| Crystal | Symmetry | Case | Functional | Remark | Result |
|---|---|---|---|---|---|
| Pd6Bi5AsSb2 | P1 | middle pair | HSE06 | - | electronic density of states near the Fermi level (within about 0.4 eV) 0.379 states/eV per atom |
| Sn2GeSi5 | Cmm2 | neutral Ge vacancy, 32-atom cell | r²SCAN | doubtful: the moment doesn't fit the electron count, so bands are partly filled on this k-mesh | cell spin magnetic moment 1.395 Bohr magnetons; maximum spin magnetic moment on a single atom 0.170 Bohr magnetons |
| Ta5W4Al | P4/mmm | - | r²SCAN | - | atomic volume 16.8 Å³/atom |
| rock-salt TaC | Fm-3m | (001) surface, 11.1 Å film | r²SCAN | - | electronic density of states near the Fermi level (within about 0.2 eV) 0.310 states/eV per atom |